TASK run on Ga replacing Hf near the interface of an amorphous HfO2 layer on amorphous InGaZn4O7, 6.1 Å into the amorphous HfO2 from interface 1, at a site bonded to 7 O (remark: one site in one model; shallow levels aren't counted; includes a wider rearrangement of the stack) finished: stable defect charge at EF − EV = 0, with EV that of a-InGaZn4O7 = 1 e, charge state of lowest formation energy at the conduction band minimum of amorphous InGaZn4O7 = -1 e
HSE06 hybrid DFT run on O vacancy decorated with NH near the interface of amorphous Al2O3 on amorphous InGaZn4O7, 0.1 Å into the amorphous Al2O3 from interface 1 (remark: one site in one model; shallow levels aren't counted; the passivant doesn't stay bonded at the defect; includes a wider rearrangement of the stack) finished: stable defect charge at EF − EV = 0, with EV that of a-InGaZn4O7 = 2 e, charge state of lowest formation energy at the conduction band minimum of amorphous InGaZn4O7 = 0.00 e